Calculations on Cu2HfSe3 [#11] with rVV10 (remark: doubtful) yield an orientationally averaged effective hole mass (harmonic average) of 0.728 m₀.

Calculations on Pb8SeSTe6 [#2] with mBJ (remark: doubtful: the result may have an error that comes from the set-up or the analysis) yield an orientationally averaged effective hole mass (harmonic average) of 0.153 m₀.